Task: estimate the HSE06 result for Ta_i in baddeleyite-type hafnium oxide (minimum-energy configuration at every charge state) (remark: not checked against measurements).
Answer: relaxation volume for q = +1, EF at the VBM 13.5 Å3, V_rel (q = +1, EF = CBM) 13.6 Å3, linear strain dependence of the formation energy under in-plane biaxial tension on (001), defect charge +1, Fermi level pinned at the valence band edge -189 meV/% and strain coefficient of the formation energy for uniaxial stress along [100], tension positive, charge state q = +1, EF = VBM -49 meV/%

Q: What does HSE06 give for Sb on Si's site next to Se on Si's site in diamond cubic Si (Fd-3m) (in its lowest form at each charge)?
A: The relaxation volume for q = +1, EF at the VBM is 15.5 Å3, the V_rel (q = +1, EF = CBM) is 12.7 Å3, the linear strain dependence of the formation energy under in-plane biaxial tension on (001), defect charge +1, Fermi level pinned at the valence band edge is -119 meV/%, the strain derivative of the defect formation energy for uniaxial stress along [110] (tensile strain positive), charge state +1, EF at the VBM, minimum over defect orientations is -93 meV/% and the formation energy change per unit tensile strain under [110] uniaxial stress, highest value over orientations, q = +1, EF at the valence band maximum is -19 meV/%.

Q: What does DD-r2SCAN give for a nearest-neighbor Zr_Al–C_N pair in wurtzite aluminum nitride (minimum-energy configuration at every charge state) (remark: not checked against measurements)?
A: The relaxation volume for q = -1, EF at the VBM is 13.4 Å3, the V_rel (q = -1, EF = CBM) is 6.4 Å3, the linear strain dependence of the formation energy under in-plane biaxial tension on (001), defect charge -1, Fermi level pinned at the valence band edge is -511 meV/%, the strain derivative of the defect formation energy for uniaxial stress along [100] (tensile strain positive), charge state -1, EF at the VBM, minimum over defect orientations is -208 meV/% and the formation energy change per unit tensile strain under [100] uniaxial stress, highest value over orientations, q = -1, EF at the valence band maximum is -169 meV/%.

Q: What does DD-r2SCAN give for a nearest-neighbor N_O–Al_Si pair in low quartz (silica) (minimum-energy configuration at every charge state) (remark: not checked against measurements)?
A: The relaxation volume in charge state 0 is 14.9 Å3.

Q: What does r²SCAN give for a nearest-neighbor Cd_Ga–As_N pair in wurtzite gallium nitride (minimum-energy configuration at every charge state) (remark: not checked against measurements)?
A: The relaxation volume for q = +1, EF at the VBM is 23.9 Å3, the V_rel (q = +1, EF = CBM) is 29.6 Å3, the linear strain dependence of the formation energy under in-plane biaxial tension on (001), defect charge +1, Fermi level pinned at the valence band edge is -643 meV/% and the strain coefficient of the formation energy for uniaxial stress along [100], tension positive, charge state q = +1, EF = VBM is -217 meV/%.

Task: estimate the r²SCAN result for a nearest-neighbor V_O–Nb_Zr pair in m-zirconia (minimum-energy configuration at every charge state) (remark: not checked against measurements).
Answer: relaxation volume for q = +1, EF at the VBM -5.8 Å3, V_rel (q = +1, EF = CBM) -5.7 Å3, linear strain dependence of the formation energy under in-plane biaxial tension on (001), defect charge +1, Fermi level pinned at the valence band edge 104 meV/% and strain coefficient of the formation energy for uniaxial stress along [100], tension positive, charge state q = +1, EF = VBM 56 meV/%